KNiO₂ in I-42d, ion: O, by: vacancy, directions: 3; a learned potential (on structures that it relaxed and DFT didn't); ML-potential V_O diffusion barrier E_mig for transport in all three directions 0.62 eV
Ba₄Cu₃O₉Sc in Pm-3n, ion: O, by: vacancy, directions: 3; a learned potential (on structures that it relaxed and DFT didn't); ML-potential V_O diffusion barrier E_mig for transport in all three directions 2.40 eV